With PET-OMat-S+D3(BJ) (machine-learned potential), we obtain for B20 CoSi (#198) a lowest optical phonon at the zone centre (negative if imaginary) of 199.6 cm⁻¹.
With rev-vdW-DF2, we obtain for 1T-PtSe₂ (#164) (+2.25% shear strain between [1-100] and [0001]) a lowest optical phonon at the zone centre (negative if imaginary) of 164.2 cm⁻¹.
Calculations on B2 W₀.₅Mo₀.₅ (-4.5% uniaxial strain along [111], other dimensions held) with PET-OMAD-S (machine-learned potential) yield a lowest optical phonon at the zone centre (negative if imaginary) of 198.4 cm⁻¹.
Calculations on Ge (#63) with Tersoff (force field) yield a lowest optical phonon at the zone centre (negative if imaginary) of 28.32 cm⁻¹.
With MACE-MPA-0 (machine-learned potential), we obtain for Be₃HgS₂Te₂ (#160) a lowest optical phonon at the zone centre (negative if imaginary) of 34.04 cm⁻¹.
With MACE-MPA-0 (machine-learned potential), we obtain for Y2InPb5 (I4/mmm) a lowest optical phonon at the zone centre (negative if imaginary) of 25.28 cm⁻¹.
Calculations on SrFe₂PbO₆ (#123) with MACE-MPA-0 (machine-learned potential) yield a lowest optical phonon at the zone centre (negative if imaginary) of -66.42 cm⁻¹.
With PBE, we obtain for ordered Sc₀.₇₅Al₀.₂₅N (#12) (+4.5% shear strain between [100] and [010]) a lowest optical phonon at the zone centre (negative if imaginary) of 174.1 cm⁻¹.
Calculations on cubic SrTiO₃ (#221) (-3% biaxial strain in the (111) plane) with rigid-ion Morse (force field) yield a lowest optical phonon at the zone centre (negative if imaginary) of 163.4 cm⁻¹.
With GFN1-xTB (tight binding), we obtain for ordered W₀.₅Mo₀.₅Se₂ (#187) (+2.25% biaxial strain in the (0001) plane, other dimensions held) a lowest optical phonon at the zone centre (negative if imaginary) of 15.67 cm⁻¹.
With PBE, we obtain for beta-GaN (-0.75% biaxial strain in the (001) plane) a lowest optical phonon at the zone centre (negative if imaginary) of 520.7 cm⁻¹, a mean electronic relative permittivity of 6.101 and a long-wavelength refractive index (mean over directions) of 2.470. Experimentally, unstrained GaN (zinc blende, F-43m) has an electronic permittivity of 5.35 (single crystal, 300 K). Experimentally, unstrained GaN (zincblende, F-43m) has a refractive index of 2.3 (at 1550 nm).
Calculations on ordered Al₀.₅Ga₀.₅ (#123) (at 4 GPa) with rVV10 yield a lowest optical phonon at the zone centre (negative if imaginary) of 141.2 cm⁻¹.
With PET-OMAD-S (machine-learned potential), we obtain for IrRhPt₆ (#187) a lowest optical phonon at the zone centre (negative if imaginary) of 48.59 cm⁻¹.
Calculations on Ti₃In (#221) with PBEsol yield a lowest optical phonon at the zone centre (negative if imaginary) of 160.9 cm⁻¹.
Calculations on AlB5Sb6 (P-62m) with rVV10 yield a lowest optical phonon at the zone centre (negative if imaginary) of -165.4 cm⁻¹.
Calculations on ordered ZrS₁.₅Se₀.₅ (#44) with MACE-MPA-0 (machine-learned potential) yield a lowest optical phonon at the zone centre (negative if imaginary) of 39.65 cm⁻¹.
Calculations on wurtzite AlN (#186) with PET-MAD-S 1.6 (machine-learned potential) yield a lowest optical phonon at the zone centre (negative if imaginary) of 248.5 cm⁻¹.
Calculations on InGaN2 (P3m1) (+2.4% uniaxial strain along [0001], other dimensions held) with PBEsol yield a lowest optical phonon at the zone centre (negative if imaginary) of 106.5 cm⁻¹.
Calculations on GeAs₂S₂Te₂ (#119) with PET-OMat-S (machine-learned potential) yield a lowest optical phonon at the zone centre (negative if imaginary) of -223.5 cm⁻¹.
Calculations on VN (#194) (-3% biaxial strain in the (0001) plane) with PBEsol yield a lowest optical phonon at the zone centre (negative if imaginary) of 311.4 cm⁻¹.
With AM05, we obtain for CsLiCrO₄ (#216) a lowest optical phonon at the zone centre (negative if imaginary) of -68.65 cm⁻¹.
Calculations on SnSi₂ (#44) with GFN1-xTB (tight binding) yield a lowest optical phonon at the zone centre (negative if imaginary) of 41.38 cm⁻¹.
Calculations on TiSi₄C₅ (#160) with GFN1-xTB (tight binding) yield a lowest optical phonon at the zone centre (negative if imaginary) of 97.95 cm⁻¹.
Calculations on a sheet of HfSSe with CHGNet 0.3.0 (machine-learned potential) yield a lowest optical phonon at the zone centre (negative if imaginary) of 86.26 cm⁻¹.